Calculated properties

r2SCAN gives monoclinic Ca2(SO4)(OH)2 in C2/c, no. 15 a me* (DOS) of 0.54 m₀, a conduction band effective density of states Nc at 300 K of 9.9e+18 cm^-3, an energy separation to the next conduction band of 1.46 eV, a hole effective mass mh* of 7.0 m₀, a hole density-of-states effective mass of 9.0 m₀ and an effective DOS Nv (T = 300 K) of 6.8e+20 cm^-3.